rev-vdW-DF2//r2SCAN+rVV10 run on CuCl₂ (bulk) (C2/m), etch reaction CuCl2(s) + 2 H2O(g) → Cu(OH)2(g) + 2 HCl(g) (remark: only r2SCAN+rVV10 has a lab check's verdict; a structure isn't fully relaxed) finished: overall reaction energy per atom removed = 3.01 eV